First-principles data

HSE06 predicts that molybdenum mononitride (MoN) [P6₃/mmc] has a density of states within about 0.4 eV of the Fermi level of 0.310 states/eV per atom.
r2SCAN predicts that a neutral Ga-on-Zr antisite (site 1 of 2) in Zr6GaAl [P-6m2] (48-atom cell) has a density of states within about 0.4 eV of the Fermi level of 0.818 states/eV per atom.
PBEsol gives the point defect Ir_Co (next to 9 Co and 3 Ni) in Co3 Cu2 Ni2 [R3m] (16.7% Ir-doped) a density of states within about 0.4 eV of the Fermi level of 1.052 states/eV per atom, a spin polarisation near the Fermi level of -50.86 %, a net spin moment of the cell of 10.54 μB and a largest spin moment on one atom of 1.711 μB.
BEEF-vdW predicts that the neutral point defect Laᵢ in Al4 Au3 Ge1 La2 [P4̄m2] (30-site supercell) has a density of states within about 0.4 eV of the Fermi level of 0.375 states/eV per atom.
r2SCAN gives P substituting for As in Cu9SbAs2S12 [I-42m] (1 in 4) a density of states within about 0.4 eV of the Fermi level of 0.181 states/eV per atom.
HSE06 gives a neutral Ga-on-Ag antisite in SrAg2GaSn [I4mm] (25-atom cell) a density of states within about 0.4 eV of the Fermi level of 0.329 states/eV per atom.
r²SCAN+SOC gives Al1 Ga2 La1 Mg1 [I4̄m2] a density of states within about 0.4 eV of the Fermi level of 0.409 states/eV per atom.
PBEsol predicts that P substituting for C (site 1 of 2) in Nb4AlC3 [P63/mmc] (4.17% P) has a density of states within about 0.4 eV of the Fermi level of 0.331 states/eV per atom.
LDA predicts that C3 Ge1 Si4 [Pm] has a density of states within about 0.4 eV of the Fermi level of 0.098 states/eV per atom.
SCAN+rVV10 gives Br1 S5 Sn3 Te2 Zr1 [Cm] (distant pair) a density of states within about 0.4 eV of the Fermi level of 0.260 states/eV per atom.
PBEsol gives the neutral point defect Vac_Pd (site 3 of 3) in B3 Pd7 [P6₃mc] (40-site supercell) a density of states within about 0.4 eV of the Fermi level of 0.343 states/eV per atom.
r²SCAN-L gives a neutral Sc vacancy in ScAgZn2 [Fm-3m] (32-atom cell) a density of states within about 0.4 eV of the Fermi level of 0.456 states/eV per atom.